At the r2SCAN+rVV10 level, AlN(10-10), with one NH2 on each top Al and one H on each top N, after adsorbing 6.5 HCl per nm² (surface area of 0.93 nm² per cell) (remark: from a provisional projection) shows an average H–N ICOHP of added H bonded to 1 N of -8.50 eV and an average H–N ICOBI of added H atoms coordinated to 1 N of 0.80.